DFT results

Task: estimate the r²SCAN+rVV10 result for LaW₂Si₂C (P4/mmm) (remark: doubtful: it includes the strain energy of another functional's geometry).
Answer: energy of formation -0.4 eV/atom

Q: What does N12 give for Hg₄Zn₃Te₇ (R3m) (R3m configuration, 14% heteroatomic pairs) (remark: doubtful: it includes the strain energy of another functional's geometry)?
A: The energy of formation is -0.2 eV/atom.

Task: estimate the r²SCAN+rVV10 result for HgGaBr₄ (P1̄).
Answer: energy of formation -1.0 eV/atom

Task: estimate the PET-OMat-S (machine-learned potential) result for HfAgSi₂ (P4/nmm).
Answer: energy of formation -0.3 eV/atom

Q: What does DFT-PBEsol give for dolomite-type MgCdC2O6 (R-3)?
A: The energy of formation is -1.8 eV/atom.

Q: What does DFT-PBEsol give for Ti₂CoAu (P4/mmm) (remark: doubtful: it relaxed to a cell whose proportions differ from the given one's by over 8%)?
A: The energy of formation is -0.4 eV/atom.

Q: What does AM05 give for LaIn₂BiSe₄ (P2/m) (remark: doubtful: it includes the strain energy of another functional's geometry)?
A: The energy of formation is -0.9 eV/atom.

Task: estimate the DFT-r2SCAN result for Pd₆SbTe₂ (I4mm).
Answer: energy of formation -0.4 eV/atom